According to hybrid DFT (HSE06), the (10-10) surface of In2AlPAs2 (P-3m1) (13.4 Å film) (remark: doubtful: it includes the strain energy of another functional's geometry) has a surface energy of 0.41 J/m².
According to r²SCAN+D3(BJ), RuPt$_4$Pd(110) surface (P4/mmm, No. 123) (3.9-Å-thick slab) (remark: doubtful) has a density of states within about 0.2 eV of the Fermi level of 1.275 states/eV per atom.
At the DFT (PBEsol) level, ZrIrGa$_2$ (Cmcm, No. 63) shows a lowest optical phonon at the zone centre (negative if imaginary) of 93.02 cm⁻¹.
At the optB88-vdW level, Ru$_4$Rh$_5$(110) surface (I4/mmm, No. 139) (11.3-Å-thick slab) (remark: doubtful: it includes the strain energy of another functional's geometry) shows a surface energy of 3.23 J/m².
According to DFT (PBEsol), Ta$_5$RhPt$_4$(101) surface (P4/mmm, No. 123) (5.5-Å-thick slab) has a density of states within about 0.2 eV of the Fermi level of 0.827 states/eV per atom.
According to vdW-DF-C09, Ir$_3$Co (Imm2, No. 44) has a calculated band gap of 0.00 eV.
According to hybrid DFT (HSE06), a neutral Nb-on-Mo antisite (next to 6 As, 3 Mo and 2 Nb) in NbMo3As6 (Cm) (30-atom cell) has a density of states within about 0.4 eV of the Fermi level of 0.327 states/eV per atom.
According to MACE-MPA-0 (machine-learned potential), BaSrCl$_4$ (R$\bar{3}$m, No. 166) has a bulk modulus of 30 GPa.
At the DFT (PBEsol) level, an isolated sheet of AlPSiS shows a calculated widest gap near the Fermi level of 1.899 eV and a calculated gap between filled and empty levels of 1.899 eV.
According to DFT (PBEsol), a manganese substitutional on rhodium (Mn$_{Rh}$) in L12 VRh$_3$ (1/24 substitution) has a density of states within about 0.4 eV of the Fermi level of 0.744 states/eV per atom, a spin polarisation near the Fermi level of -4.21 %, a net spin moment of the cell of 1.68 μB and a largest spin moment on one atom of 2.054 μB.
According to r²SCAN+D3(BJ), Sn$_2$PtS$_6$ (C2/m, No. 12) has a hole mass (harmonic mean over directions) of 0.842 m_e.
According to r²SCAN+SOC, a lead substitutional on gallium (Pb$_{Ga}$) in LaGa$_3$ (P6$_3$/mmc, No. 194) (1/18 substitution) has a substitution energy of 0.67 eV.
According to DFT (r2SCAN), the neutral copper vacancy (V$_{Cu}$) (next to 6 Co, 2 Cu and 4 Ni) in Co$_5$Ni$_3$Cu$_2$ (Pm, No. 6) (calculated in a cell of 40 atoms) has a mean outward shift of the defect site's first shell of neighbours of -0.042 Å and a largest shift of a host atom of 0.093 Å.
According to DFT (PBEsol), the (100) surface of PuRu2Si2 (I4/mmm) (8.2 Å film) has a surface energy of 2.28 J/m².
According to DFT (r2SCAN), the neutral tin vacancy (V$_{Sn}$) (site 1 of 2) in MgFeSn$_2$O$_6$ (R3, No. 146) (calculated in a cell of 40 atoms) has a mean outward shift of the defect site's first shell of neighbours of 0.214 Å and a largest shift of a host atom of 0.361 Å.
According to DFT (r2SCAN), a neutral hafnium-on-zinc antisite (Hf$_{Zn}$) (site 3 of 4) in HfZr$_2$NbZn$_8$ (Cm, No. 8) (36-atom supercell, elemental reference states) has a formation energy of 0.86 eV.
At the DFT (PBEsol) level, ReGe$_5$N$_6$O$_3$ (P1, No. 1) (intermediate pair) shows a net spin moment of the cell of 2 μB, a largest spin moment on one atom of 0.407 μB and an interaction energy of the pair (negative for attraction) of -0.275 eV.
According to HISS, lukechangite-(Ce) (Na$_3$Ce$_2$C$_4$O$_{12}$F) has a calculated band gap of 5.99 eV.
At the DFT (PBEsol) level, ZrNiCuAl(11$\bar{2}$0) surface (P$\bar{6}$m2, No. 187) (10.3-Å-thick slab) shows a density of states within about 0.2 eV of the Fermi level of 0.736 states/eV per atom.
According to HISS, RhCu$_5$Al$_6$(010) surface (Cmmm, No. 65) (18.9-Å-thick slab) has a work function of 4.79 eV.
At the DFT (r2SCAN) level, the (110) surface of ScCuSnS3 (Cmc21) (3.6 Å film) shows an ionization energy of 5.13 eV.
According to HISS, CsRb2IrO4 (I-4m2) has a calculated gap between filled and empty levels of 2.379 eV and a largest spin moment on one atom of 0.840 μB.
At the PET-OMat-S (machine-learned potential) level, the (100) surface of SrCu4Ga4 (I4/m) (8.3 Å film) shows a surface energy of 0.83 J/m².
At the SCAN+rVV10 level, a neutral Al vacancy (site 6 of 9) in PtNiAl3 (P3m1) (45-atom cell) shows a density of states within about 0.4 eV of the Fermi level of 0.274 states/eV per atom.
According to hybrid DFT (HSE06), Sc substituting for Ge in ZrGeO4 (I41/a) (1 in 8) (remark: doubtful: the run may have ended in a false, metastable or unconverged electronic or spin state) has a calculated widest gap near the Fermi level of 5.256 eV, a calculated gap between filled and empty levels of 0.000 eV and a largest spin moment on one atom of 0.127 μB.
At the r²SCAN+rVV10 level, a neutral selenium-on-molybdenum antisite (Se$_{Mo}$) (site 1 of 3) in NbMo$_3$S$_2$Se$_6$ (Cm, No. 8) (calculated in a cell of 24 atoms) shows a density of states within about 0.4 eV of the Fermi level of 0.413 states/eV per atom.
At the hybrid DFT (HSE06) level, antiferroelectric NaCN (Pmmn) shows a volume of 16.2 Å³ per atom.
At the GAM level, Pd substituting for Ni in CoNiZn2 (Fm-3m) (1 in 8) (remark: doubtful: it includes the strain energy of another functional's geometry) shows a substitution energy of -0.29 eV.
At the DFT (PBEsol) level, Ti$_2$RuSi$_2$ (P4/mbm, No. 127) (remark: without LO-TO splitting) shows a highest zone-center phonon of 475 cm⁻¹.
According to DFT-LDA, ZnIn$_2$S$_4$ (P$\bar{4}$2m, No. 111) has a formation energy of -0.73 eV per atom.
At the optB88-vdW level, the (110) surface of Zr4Ru (I4/m) (11.0 Å film) shows a density of states within about 0.2 eV of the Fermi level of 1.049 states/eV per atom.
At the DFT (PBEsol) level, the neutral iron vacancy (V$_{Fe}$) in FeAsO$_4$ (C2, No. 5) (24-atom supercell, elemental reference states) (remark: doubtful) shows a formation energy of 6.94 eV.